crystal  space group  case  method  remark  result
Ru2Al3  I4/mmm  N trapped at a vacancy of Ru, N next to 5 Al, including the vacancy's formation, N taken from N2 gas, removed Ru referred to the pure element  r2SCAN  not checked against measurements  heat of solution without zero-point correction 1.94 eV; zero-point-corrected energy of solution ΔE_sol 1.96 eV
Ir  Fm3̄m, cubic  Pᵢ, most favorable position, P 6-fold coordinated by Ir, with respect to P in gaseous P2  RPBE on rescaled r2SCAN geometries  not checked against measurements; the small cell strains the interstitial, raising its energy  heat of solution without zero-point correction 2.36 eV; ΔE_sol (with r2SCAN ZPE correction) 2.43 eV
titanium silicide (TiSi₂)  Fddd, orthorhombic  Mo(Ti)  RPBE on r2SCAN geometries  not checked against measurements  solution energy of Mo relative to bulk Mo and bulk Ti 0.12 eV
extra Al atom in fluorosilicate glass (SiOF) with 7% F  -  +1 charge state, Fermi level at the middle of the gap, averaged over supercells using the most stable site in each  PBEsol on r2SCAN geometries  not checked against measurements; the glass is a bond-switching model  dissolution energy relative to bulk Al 1.35 eV; formation energy with μ_Al set to the energy of an isolated Al atom -2.46 eV